Simulation summary

Calculations on the P<sub>Si</sub>-La<sub>Zr</sub> associate in ZrSiO<sub>4</sub> in #141 (defect charge of -2) with r2SCAN meta-GGA (remark: such values missed their lab check, which had only other elements) yield a Zr 3d XPS binding energy shift from the pristine host (initial-state approximation, one atom 3.7 Å away from the defect center) of -0.92 eV and a Zr 3d XPS binding energy shift from the pristine host (initial-state approximation, one atom 4.3 Å away from the defect center) of -1.17 eV.